Simulation summary

Q: What does PET-OMat-S (machine-learned potential) give for Sr2GaSiN [P21/m]?
A: The Voigt–Reuss–Hill shear modulus is 32.87 GPa, the VRH Young's modulus is 80.85 GPa, the max. Γ phonon freq. (computed cell) is 590.9 cm^-1, the VRH Poisson's ratio is 0.230, the aggregate compressional wave velocity VP is 4.803 km/s and the vt (polycrystal) is 2.844 km/s.

Q: What does SevenNet-0 (machine-learned potential) give for Mg3Pd2Au4Zn3 [Imm2] (remark: doubtful: it relaxed to a cell whose proportions differ from the given one's by over 8%)?
A: The Voigt–Reuss–Hill shear modulus is 10.54 GPa, the VRH Young's modulus is 30.56 GPa, the max. Γ phonon freq. (computed cell) is 235.8 cm^-1, the VRH Poisson's ratio is 0.450, the aggregate compressional wave velocity VP is 3.280 km/s and the vt (polycrystal) is 0.992 km/s.

Task: estimate the GGA-PBEsol result for Si2CSn [Fmm2].
Answer: Voigt–Reuss–Hill shear modulus 52.14 GPa, VRH Young's modulus 133.2 GPa, VRH Poisson's ratio 0.277, aggregate compressional wave velocity VP 6.357 km/s, vt (polycrystal) 3.528 km/s and θD from elastic constants 442.2 K

Q: What does MACE-MPA-0+D3(BJ) (machine-learned potential) give for ZrNiGe half-Heusler?
A: The Voigt–Reuss–Hill shear modulus is 76.62 GPa, the VRH Young's modulus is 198.7 GPa, the elastic stiffness c11 is 257.6 GPa, the elastic stiffness c12 is 115.5 GPa, the elastic stiffness c44 is 80.58 GPa and the VRH Poisson's ratio is 0.297.

Q: What does PET-OMat-S (machine-learned potential) give for ScBi2S4Cl [C2/m]?
A: The Voigt–Reuss–Hill shear modulus is 18.80 GPa, the VRH Young's modulus is 46.63 GPa, the VRH Poisson's ratio is 0.240, the aggregate compressional wave velocity VP is 3.268 km/s, the vt (polycrystal) is 1.911 km/s and the θD from elastic constants is 215.0 K.

Q: What does GGA-PBEsol give for CdHg2Zn2Se5 [R3m]?
A: The Voigt–Reuss–Hill shear modulus is 17.88 GPa, the VRH Young's modulus is 48.41 GPa, the elastic stiffness c11 is 80.67 GPa, the elastic stiffness c12 is 40.78 GPa, the elastic stiffness c13 is 39.46 GPa and the elastic stiffness c33 is 97.68 GPa.

Task: estimate the GGA-PBEsol result for RbScTl2Cl6 [R3].
Answer: Voigt–Reuss–Hill shear modulus 4.27 GPa, VRH Young's modulus 11.81 GPa, elastic stiffness c11 28.30 GPa and elastic stiffness c12 21.35 GPa

Q: What does MACE-MPA-0 (machine-learned potential) give for BaScCuSe3 [Cmcm]?
A: The Voigt–Reuss–Hill shear modulus is 26.40 GPa, the VRH Young's modulus is 66.55 GPa, the max. Γ phonon freq. (computed cell) is 230.3 cm^-1, the VRH Poisson's ratio is 0.260, the aggregate compressional wave velocity VP is 3.875 km/s and the vt (polycrystal) is 2.206 km/s.

Task: estimate the PET-OMat-S (machine-learned potential) result for Nb3V3CoRh [R3].
Answer: Voigt–Reuss–Hill shear modulus 82.19 GPa, VRH Young's modulus 216.7 GPa, max. Γ phonon freq. (computed cell) 321.3 cm^-1, enthalpy of mixing ΔH_mix from the Pm-3 end members Nb6CoRh and V6CoRh 58.28 meV/atom, VRH Poisson's ratio 0.318 and aggregate compressional wave velocity VP 6.134 km/s

Task: estimate the GGA-PBEsol result for InTaO3 [C2/m].
Answer: Voigt–Reuss–Hill shear modulus 13.94 GPa, VRH Young's modulus 36.97 GPa, VRH Poisson's ratio 0.326, aggregate compressional wave velocity VP 2.776 km/s and vt (polycrystal) 1.411 km/s

Task: estimate the MACE-MPA-0 (machine-learned potential) result for Fe2AgAl3 [P4/mmm].
Answer: Voigt–Reuss–Hill shear modulus 62.51 GPa, VRH Young's modulus 162.2 GPa, elastic stiffness c11 207.8 GPa, elastic stiffness c12 98.57 GPa, elastic stiffness c13 112.3 GPa and elastic stiffness c33 151.2 GPa

Task: estimate the PET-MAD-S 1.6 (machine-learned potential) result for Mg2Cd3Se3Te2 [R3m].
Answer: Voigt–Reuss–Hill shear modulus 15.69 GPa, VRH Young's modulus 41.91 GPa, elastic stiffness c11 67.10 GPa, elastic stiffness c12 31.57 GPa, elastic stiffness c13 27.93 GPa and elastic stiffness c33 73.34 GPa